Formula, System, Functional, Remark, "Integrated IR absorption intensity per cell, polarised along the surface normal [km/mol]"
α-cristobalite SiO2(101) with 4.9 single silanols per nm², "band of the bend of OH bonded to Si (mixed with the Si-O stretch of OH bonded to Si; motion of the slab's own bonds; the lower in wavenumber of 2 such; 2 modes per cell) at the reacting site before the step O-Hf(C5H5)(OH)2* + H2O → O-Hf(OH)3* + CpH (earlier: HfCp(NMe2)3 binds at O-H and loses NMe2 as HNMe2, then H2O replaces the grafted group's NMe2 with OH, releasing HNMe2 (twice)), 1.6 nm² cell", rev-vdW-DF2, not checked against measurements, 4.1